SmTlS2 (R-3m): calculated and measured properties

Lattice constant c
- calculated, GGA-PBEsol: 21.55 Å
- experiment: 22.25 Å (alpha-NaFeO2 type)

Lattice constant a
- calculated, GGA-PBEsol: 4.084 Å
- experiment: 4.13 Å (alpha-NaFeO2 type)